Calculated properties

At the LAK level, CdMn2TiO6 (space group R3) shows a magnetic moment of 0.80 μB/atom.